Computed values

1. zirconium palladium silicide ZrPdSi (Pnma, orthorhombic): PBEsol arithmetic mean of the Voigt and Reuss shear moduli 99.68 GPa, E_Hill 251.7 GPa, Hill-averaged Poisson ratio 0.263, longitudinal sound velocity vl (polycrystalline) 6.313 km/s, transverse elastic wave velocity in the polycrystal 3.582 km/s, elastic-constant Debye temperature TD 469.7 K